Simulation summary

Ti2MnRh (No. 225) / DFT-r2SCAN / density of states at the Fermi energy 0.24 per eV per atom
La2Pd3PtSb4 (No. 115) / DFT-r2SCAN / density of states at the Fermi energy 0.35 per eV per atom
TiHg2Cd (No. 123) / DFT-r2SCAN / density of states at the Fermi energy 0.53 per eV per atom
CaNb3Se6 (P63/mcm) / DFT-r2SCAN / density of states at the Fermi energy 0.41 per eV per atom
PtAsP (No. 14) / DFT-r2SCAN / density of states at the Fermi energy 0.038 per eV per atom
V6ZnGa (No. 38) / DFT-r2SCAN / density of states at the Fermi energy 0.78 per eV per atom
Pd5Cu2Ag5 (No. 12) / DFT-r2SCAN / density of states at the Fermi energy 0.32 per eV per atom
BaLa2Mg3 (No. 123) / DFT-r2SCAN / density of states at the Fermi energy 0.93 per eV per atom
Ti2VPd (No. 123) / DFT-r2SCAN / density of states at the Fermi energy 0.84 per eV per atom
Sr2Ru2P2N (No. 12) / DFT-r2SCAN / density of states at the Fermi energy 0.43 per eV per atom
Ba6Ga2Bi (No. 71) / DFT-r2SCAN / density of states at the Fermi energy 0.39 per eV per atom
Sc8Fe2In (No. 44) / DFT-r2SCAN / density of states at the Fermi energy 0.79 per eV per atom
La3NiAl3Si2 (No. 189) / DFT-r2SCAN / density of states at the Fermi energy 0.46 per eV per atom
CrV2S4 (No. 12) / DFT-r2SCAN / density of states at the Fermi energy 0.027 per eV per atom
Rh6SnSb (No. 225) / DFT-r2SCAN / density of states at the Fermi energy 0.81 per eV per atom
Ti3Rh4Al8 (No. 225) / DFT-r2SCAN / density of states at the Fermi energy 0.35 per eV per atom